{"compound": "Si(100)-(2×1) passivated with one Cl per dimer atom (two per dimer)", "system": "etch step (*Si)2(*SiCl)Si• + CH3Cl(g) → (*Si)2(*SiCl)SiCl + CH3(g) (the dangling bond taking Cl from CH3Cl), surface unit cell of 1.18 nm²", "method": "rev-vdW-DF2//r2SCAN+rVV10", "remark": "not checked against measurements", "pre-reaction adsorption energy, negative for a bound state [eV]": -0.28, "ΔE (separated reactants → separated products) [eV]": -0.32, "reaction energy from the separated reactants to the adsorbed products, before desorption [eV]": -0.43, "desorption energy of the product molecule [eV]": 0.11}
{"compound": "α-cristobalite SiO2(101) with 4.9 single silanols per nm²", "system": "reaction Al-O-H* + Hf(NMe2)4 → Al-O-Hf(NMe2)3* + HNMe2 (next cycle's ligand exchange; following O-H* + AlMe3 → O-AlMe2* + CH4 and then O-AlMe2* + H2O → O-AlMe(OH)* + CH4 and then O-AlMe(OH)* + H2O → O-Al(OH)2* + CH4; the grafted Al is bonded to one O and one OH of the surface), 1.63 nm² cell", "method": "HSE06-D3(BJ)//r2SCAN+rVV10", "remark": "not checked against measurements", "adsorption energy prior to reaction, negative for binding [eV]": -2.13, "reaction energy from separated reactants to separated products, best site found [eV]": -1.81}